ωB97X-D3(BJ) gives the transition state of the gas-phase silylation WH2Cp2 + SiHCl3 → WH(SiCl3)Cp2 + H2 (singlet path) a W···H separation in the bond undergoing cleavage of 2.38 Å, a Mayer bond order of the scissile tungsten–hydrogen bond of 0.11, a H···Si separation in the bond undergoing cleavage of 2.61 Å, a Mayer bond order of the scissile hydrogen–silicon bond of 0.04, a r(W–Si) for the bond being formed of 2.46 Å and a Mayer bond order of the forming W-Si bond of 1.00.

ωB97M-V/SMD//B3LYP-D4 predicts that the intermediate for Ge-Si bond breaking in Ge(OH)$_3$-SiH$_3$, a molecular cluster model of SiGe, under acid hydrolysis by H$_3$O⁺ in water (3 further explicit waters, etchant at 1 mol/L, dissociative path; at this point: with the bond broken and nothing in its place) has a Wiberg bond order (WBO) of the germanium–silicon bond to the leaving group of 0.10, an IAO atomic charge at the Ge centre of 1.76 e and an IAO charge on the leaving Si of 0.76 e.

r2SCAN+rVV10 predicts that a surface Pt atom (bonded to 9 Pt, and to Cl of the adsorbate; level with the adsorbate-free surface's top heavy atom; one of 6 alike) beside reacted Cl2 (split into 2 × Cl (on Pt)) on adsorbate-free Pt (111) facet (adsorbed at an areal density of 0.94/nm²) (remark: other products may be lower) has a lower end of the Pt–Pt bond-length range of 2.68 Å, a max. Pt-Pt bond distance of 2.96 Å and a distance from surface Pt to the bonded Cl atom of the adsorbate of 2.46 Å.

r2SCAN gives an N dangling bond bonded to two Al and one Ga, close to the interface of Si$_3$N$_4$ on polar Al$_{0.25}$Ga$_{0.75}$N faces (0.8 Å into the Al0.25Ga0.75N from interface 2, the N face, (000-1), of Al0.25Ga0.75N against Si3N4, total charge 0, reaction: N-H → bare N + H on a nearby anion) (remark: one path at one site in one model; only H's modes are counted; not checked against measurements) a zero-point energy correction to the forward activation energy, with hydrogen of -0.148 eV, a ZPE correction to the forward barrier (D) of -0.105 eV, a ZPVE correction to the reverse reaction barrier with H of -0.149 eV, a zero-point energy correction to the reverse barrier for deuterium of -0.105 eV, a ZPE correction to the reaction energy (H) of 0.001 eV and a ZPE correction to the reaction energy (D) of 0.001 eV.

DD-PBE0 on HSE06 geometries predicts that the F-P pair (FO–PSi) in ZrSiO$_4$ in I4$_1$/amd (charge -1, spin 1/2, about C1 symmetry, nucleus: O with 1 Si at 1.62 Å and 2 Zr at 2.12 to 2.33 Å, 2.33 Å from the atom with the most spin) (remark: this charge is never the stable one) has a ¹⁷O A$_{iso}$ of -7.65 MHz, an anisotropic part b of the ¹⁷O hyperfine interaction (A∥ = a$_{iso}$ + 2b) of -0.95 MHz, a ¹⁷O C$_Q$ of -2.99 MHz and a ∫(ρ↑ − ρ↓) dV over the atom's Voronoi cell of 0.013 electrons.

rev-vdW-DF2 gives HCOO adsorbed on C$_6$H$_6$-precovered Mo(321) with 1.2 C$_6$H$_6$ per nm² (surface cell area 1.67 nm²) a net Bader charge of the adsorbate of -0.73 e, an adsorption-induced work function change of -0.11 eV and an ω$_{max}$ of the adsorbate (harmonic) of 2959 cm^-1.

TASK on r2SCAN geometries gives cubic ZnS (F-43m) with Cl at 6.25% of the S positions and a dopant density of 1.6 × 10²¹ /cm³ (periodic charge-neutral doping, pristine r2SCAN lattice constants, SOC not included) (remark: the same calculation in HSE06 missed its lab check; the sampled k-points may miss some valleys) an E$_F$ relative to the VB edge of 4.670 eV, an absorption-edge blueshift of 0.990 eV, an electron effective mass from the plasma frequency of 0.476 m0 and an unscreened Drude plasma energy of 2.15 eV.

HSE06 on r2SCAN geometries gives an In atom (with a share of the trapped electrons; neighbours O at 2.16, 2.16, 2.21, 2.23 and 2.26 Å; nearest metal Ga at 2.93 Å; 3.87 Å from the defect) at interstitial H (charge -1; as a hydroxyl; nearest metals In at 2.4 Å, Ga at 2.5 Å, In at 2.5 Å, In at 2.6 Å and Zn at 2.7 Å) in a-In–Ga–Zn–O with cation ratio In:Ga:Zn = 4:1:1 (remark: such values missed their lab check, which had only other elements; a learned potential made the glass; it may ionize in a larger cell; metals trap two of the electrons, and in HSE06 such forms are almost never as stable as charge +1; includes a lasting rearrangement of the glass) a ¹¹⁵In nuclear quadrupole coupling constant (C_Q) of 112 MHz and a η (EFG) of 0.25.

r2SCAN+rVV10//rev-vdW-DF2 gives the elementary step AlH(CH$_3$)$_2$Cl* → AlH(CH$_3$)$_2$* + Cl* at the Al/Ru-terminated (110) surface of RuAl (remark: this method puts whole depositions too far uphill; the slab's lower magnetic state isn't used) a reaction energy with each species adsorbed separately of -0.52 eV.

HSE06 predicts that defect complex of an oxygen vacancy and an added nitrogen atom near the a-HfO$_2$/a-SiO$_2$ heterointerface (5.5 Å from interface 1 on the amorphous HfO$_2$ side) (remark: one site in one model; the passivant doesn't stay bonded at the defect) has a net spin moment, q = +5 of 0.00 Bohr magnetons, a d$_{min}$ of the N atom (bond to O, q = +5) of 1.232 Å and an intrinsic atomic orbital (IAO) partial charge of N in charge state +5 of 0.34 e.

LAK on r2SCAN geometries gives an In atom (neighbours O at 2.10, 2.12, 2.19, 2.22, 2.22 and 2.29 Å; nearest metal Zn at 2.97 Å; 5.39 Å from the defect) at an O vacancy holding one H (charge 0; as H on metal; the missing O was bonded to 1 In and 2 Zn; nearest metals Zn at 1.9 Å, In at 2.2 Å, Zn at 2.2 Å, In at 2.8 Å and Zn at 3.1 Å) in amorphous In-Ga-Zn oxide (In:Ga:Zn = 2:1:3) (remark: not checked against measurements; a learned potential made the glass; it may ionize in a larger cell; the isotropic part lacks core polarization; this form is never the stable one in HSE06) a Fermi contact term for ¹¹⁵In of 68.5 MHz, a principal value of A(¹¹⁵In) with the smallest magnitude of 65.5 MHz, a ¹¹⁵In hyperfine interaction along the principal axis of second-strongest coupling of 65.8 MHz and a ¹¹⁵In hyperfine coupling tensor principal component (largest in magnitude) of 74.1 MHz.

DD-PBE0 on HSE06 geometries predicts that a Cu substitutional (CuGe) in diamond-cubic Ge (at the measured lattice, charge -2, spin 1/2, about Cs symmetry, nucleus: Ge with 4 Ge at 2.45 to 2.47 Å, 5.95 Å from the atom with the most spin, mean of 2 alike) (remark: probably depends on the cell's size; sensitive to the k-mesh; the isotropic part lacks core polarization) has an isotropic ⁷³Ge hyperfine constant of -10.6 MHz and a uniaxial part (A∥ − A$_{iso}$)/2 of the Ge-73 hyperfine tensor of -2.05 MHz.

r2SCAN predicts that the (10-10) surface of SiC in P63mc (wurtzite structure, 18.6 Å slab, relaxed in the 1×1 cell, cut between atomic planes 1.77 Å apart, with Si and C outermost on both sides) (remark: may be a surface state) has an ionisation potential (vacuum level minus highest occupied level) of 5.78 eV.

TASK predicts that an O-vacancy defect close to the HfO$_2$-on-GaAs(001) interface (GaAs termination: Ga) (4.4 Å into the amorphous HfO2 from interface 2, the lower cation-terminated (001) face of GaAs against HfO2, at a site bonded to 3 Hf) (remark: one site in one model; shallow levels aren't counted; a lower structure may be missing) has a preferred charge state in the p-type limit (Fermi level at the GaAs VBM) of 2 e and a lowest-energy charge state with the Fermi level at the GaAs CBM of 1 e.

RPBE-D3(0) on r2SCAN+rVV10 geometries gives one Se atom on free-standing graphene with a single C vacancy whose 3 rim atoms are replaced by N (remark: r2SCAN+rVV10 missed the one such barrier measured; bonds of the sheet break open; partly strain, at r2SCAN+rVV10's lattice constant) an E(TS) − E(sheet) − E(free atom) for passage through the sheet of 1.99 eV.

binary-encounter-Bethe (BEB) theory on G0W0 levels//ωB97X-D3(BJ) predicts that gaseous Ni(CO)2(NCMe) (name: (acetonitrile)dicarbonylnickel) (remark: not checked against measurements) has an electron-impact total ionization cross section (TICS) at 70 eV of 16.1 Å², an electron-impact total ionization cross section (TICS) at 100 eV of 16.6 Å², an electron-impact total ionization cross section (TICS) at 200 eV of 14.6 Å², an electron-impact total ionization cross section (TICS) at 500 eV of 9.46 Å² and an electron-impact total ionization cross section (TICS) at 1000 eV of 6.01 Å².

r2SCAN+rVV10 on rescaled rev-vdW-DF2 geometries gives one Ni atom filling a single Ti vacancy 3.1 Å beneath the Si/Ti-terminated (210) facet of TiSi (lattice constants b < c < a) (remark: the same calculation in rev-vdW-DF2 missed its lab check on pure metals) an energy of substituting an atom from ferromagnetic solid nickel for titanium, with the removed atom going to solid titanium of 2.38 eV and a segregation energy relative to the equivalent site 5.1 Å below the surface (negative if this site is favored) of -0.04 eV.

ωB97X-V predicts that the transition state of the gas-phase ligand exchange RuHF4 + BH3 → RuH2F3 + BH2F (quartet path, step 2 of 2) has a Ru–F distance (bond broken in the reaction) of 2.25 Å, a Mayer bond order of the Ru–F bond broken in the reaction of 0.20, a B–H distance (bond broken in the reaction) of 2.62 Å, a Mayer bond order of the B–H bond broken in the reaction of 0.03, a r(Ru–H) for the bond made in the reaction of 1.68 Å and a bond order (Mayer) of the Ru–H bond formed on going from reactants to products of 0.79.

r2SCAN ΔSCF on r2SCAN+rVV10 geometries gives an N atom (in C9H17HfN2; bonded to 2 C and Hf, and to Ti of the surface; one of 2 alike) of the adsorbed product of the step HfCp(NMe2)3 → Hf(C5H5)(NMe2)2* + NMe2* on TiN(100) (clean surface) (adsorbed at an areal density of 0.86/nm²) (remark: not checked against measurements; the program warned about the relaxation's electronic state; the product may have lower forms; the hole is probably overscreened in this small cell) a core-level N 1s binding-energy shift (relative to N bonded to 2 C and Hf in gaseous HfCp(NMe2)3, a mean over 3 such atoms, after adding the adsorbate-free surface's work function) of -0.93 eV and a final-state (screening) part of the N 1s shift (relative to N bonded to 2 C and Hf in gaseous HfCp(NMe2)3, a mean over 3 such atoms, after adding the adsorbate-free surface's work function) of -1.97 eV.

optB88-vdW//rev-vdW-DF2 gives the reaction Ru(CH2CHCHCH2)(PhEt)* → Ru(CH2CHCHCH)(PhEt)* + H* on Ru(0001) precovered with 3.8 NH per nm² (1.59 nm² cell, PhEt: ethylbenzene) (remark: the same calculation in rev-vdW-DF2 missed its lab check on clean surfaces' barriers; a bond is so stretched that an adsorbate may be little more than its pieces) an intrinsic activation energy of the surface step, from the adsorbed reactant of 0.70 eV.

r2SCAN+rVV10 gives a ferroelectric o-phase (Pca21) HfO$_2$ (001) layer between two grounded Mo (110) contacts (8 cation planes thick, bcc Mo strained to fit the film, abrupt single-domain model, polarization counted from cubic fluorite, with 1/2 O added for each outermost cation at its top interface, polarized toward the top interface) (remark: not checked against measurements) a P$_z$(film center)/P$_z$(bulk) of 96 %.

rev-vdW-DF2 gives the band of the antisymmetric Hf-O stretch of OH bonded to two Hf (mixed with the bend of OH bonded to two Hf; symmetric Hf-O stretch of OH bonded to two Hf; 2 modes per cell) at the reacting site after the step O-H* + O-HfCl3* → (O)2HfCl2* + HCl (earlier: HfCl4 binds at O-H and loses Cl as HCl) on a-HfO$_2$ (6.7 OH/nm²) (cell area 1.2 nm²) (remark: one small patch, and a learned potential made the glass; the product may have lower forms) an avg. bond length (stretching bonds) of 2.127 Å.

HSE06 ΔSCF predicts that an O atom (bonded to 2 Si at 1.60 to 1.68 Å with an angle of 137°; 1.6 Å from the defect's centre; 0.2 Å into the Si from the interface) at a Si dangling bond (backed by two Si and one O) (charge +1; 1.1 Å into the Si from the interface) in a stack of HfSiO4 on Si(001) (remark: atoms' shifts narrowly missed their lab check; one small model of the interface; includes this model's interface dipole) has an O 1s XPS peak shift toward higher binding energy from the average position inside the amorphous HfSiO$_4$ before the defect is introduced of 0.41 eV.

PBEsol gives the band of the rock of CH3 bonded to Si (mixed with the antisymmetric Si-C stretch of CH3 bonded to Si; the 2nd highest in wavenumber of 3 such; 2 modes per cell) at the reacting site after the step O-H* + SiMe3(NMe2) → O-SiMe3* + HNMe2 on β-Si$_3$N$_4$(0001) functionalized with OH at 6.0/nm² and NH at 6.0/nm² (cell area 1.5 nm²) (remark: such values missed their lab check in r2SCAN+rVV10; the product may have lower forms) an intensity-weighted band center in the harmonic approximation of 742 cm^-1.